{"compound": "gaseous SiF2(O2CH)", "system": "name: difluoro(formato)silicon", "method": "ωB97M-V//ωB97X-D3(BJ)", "remark": "not checked against measurements", "adiabatic electron affinity (the anion is rearranged) [eV]": 2.62}
{"compound": "gaseous CuCp(CO)", "system": "name: carbonyl(cyclopentadienyl)copper", "method": "r2SCAN-D4//ωB97X-D3(BJ)", "remark": "not checked against measurements; the ion is at best metastable", "adiabatic electron affinity [eV]": -0.13, "anion vertical detachment energy [eV]": 0.86}
{"compound": "gaseous Si(NH2)", "system": "name: amidosilicon", "method": "PBE0-D3(BJ)//ωB97X-D3(BJ)", "remark": "not checked against measurements; a ground state's spin is unsure; the ion is at best metastable", "adiabatic electron affinity [eV]": 0.10, "anion vertical detachment energy [eV]": 0.38}
{"compound": "gaseous SbClBr", "system": "name: bromochloroantimony", "method": "r2SCAN-D4//ωB97X-D3(BJ)", "remark": "not checked against measurements; a ground state's spin is unsure", "adiabatic electron affinity [eV]": 1.91, "anion vertical detachment energy [eV]": 3.38}